DFT results

## the gas-phase dissociative ionization e⁻ + Si(OH)(OMe)3 → Si(OH)(OMe)2 + OCH3⁺ (rearranged) + 2 e⁻
PBE0-D3(BJ)//ωB97X-D3(BJ) results
remark: not checked against measurements
thermochemical threshold at 0 K: 12.37 eV

## the gas-phase ion-pair formation e⁻ + Hf(SH)2 → Hf(SH)⁺ + SH⁻ + e⁻
B2GP-PLYP-D3(BJ)//ωB97X-D3(BJ) results
remark: not checked against measurements
thermochemical threshold at 0 K: 8.64 eV